Calculated properties

crystal  system  method  remark  result
otherwise H-covered Si(001)-2×1  reaction GeH4(g) → GeH3* + H* (dissociative adsorption) at neighbouring atoms of two dimers in one row (bare Si and bare Si), 2.36 nm² cell  transition-state theory on rev-vdW-DF2//r2SCAN+rVV10  r2SCAN+rVV10 missed its lab check on barriers; the saddle may be that of another motion  log10 of the rate in s⁻¹ per unoccupied site for gas-phase reactant at 1 Torr crossing the barrier at 800 °C 4.4; log10 of the rate in s⁻¹ per unoccupied site for gas-phase reactant at 1 Torr crossing the barrier at 1000 °C 4.3
amorphous SiO2 with a surface OH concentration of 4.1 per nm²  reaction O-SiHCl2* + H2O → O-SiHCl(OH)* + HCl (co-reactant's ligand exchange; following O-H* + SiHCl3 → O-SiHCl2* + HCl; the grafted Si is bonded to one O of the surface), 1.45 nm² cell  transition-state theory on rev-vdW-DF2//r2SCAN+rVV10  r2SCAN+rVV10 missed its lab check on barriers; one patch of a glass that a learned potential made  log10 of the rate in s⁻¹ per unoccupied site for gas-phase reactant at 1 Torr crossing the barrier at 100 °C -0.8; log10 of the rate in s⁻¹ per unoccupied site for gas-phase reactant at 1 Torr crossing the barrier at 200 °C -0.4; log10 of the rate in s⁻¹ per unoccupied site for gas-phase reactant at 1 Torr crossing the barrier at 300 °C -0.1; log10 of the rate in s⁻¹ per unoccupied site for gas-phase reactant at 1 Torr crossing the barrier at 400 °C 0.1; log10 of the surface reaction rate constant in s⁻¹, starting from the adsorbed state, at 100 °C 3.2; log10 of the surface reaction rate constant in s⁻¹, starting from the adsorbed state, at 200 °C 4.9